Compound & Theory & Remark & Reaction energy E$_{rxn}$, non-interacting separate adsorbates [eV] \\
\hline
Al(CH3)3* + RhCl(PF3)2* → Al(CH3)3Cl* + Rh(PF3)2* step on the (110) surface of RhAl with mixed Al/Rh termination & r²SCAN+rVV10//rev-vdW-DF2 & this method puts whole depositions too far uphill; a pose with a barely broken bond is lower & -0.42 \\
surface step NiCl$_{2}$* + SiCl$_{3}$* → NiCl* + SiCl$_{4}$* on the silicon-terminated (111) face of NiSi$_{2}$ & rev-vdW-DF2 & this method puts whole depositions too far uphill & 0.17 \\